DFT results

PBEsol predicts that HfTeF₂ (P4/mmm, tetragonal) (remark: doubtful) has an average nearest-neighbor distance around F (CN = 2) of 2.051 Å.